Calculated properties

Within r²SCAN+rVV10, SiS2-type BeBr2 (absolute temperature 600 K) is found to have a median mean free path (MFP) of heat-conducting phonons of 4.1 nm, a median phonon group velocity (heat-carrying modes) of 2.6 km/s and a median heat-carrier lifetime of 2.0 ps. Within r²SCAN, CaAl2O4 in P63 (at 600 K) is found to have a median mean free path (MFP) of heat-conducting phonons of 6.6 nm, a median phonon group velocity (heat-carrying modes) of 3.0 km/s and a median heat-carrier lifetime of 1.7 ps. Within r²SCAN, SrAl2S4 in Cccm, No. 66 (absolute temperature 600 K) is found to have a median mean free path (MFP) of heat-conducting phonons of 6.3 nm, a median phonon group velocity (heat-carrying modes) of 2.9 km/s and a median heat-carrier lifetime of 2.2 ps. ZrMo2O8 in C2/c, No. 15 (absolute temperature 600 K) was studied in r²SCAN, where its median mean free path (MFP) of heat-conducting phonons equals 1.5 nm, its median phonon group velocity (heat-carrying modes) equals 2.5 km/s and its median heat-carrier lifetime equals 0.70 ps.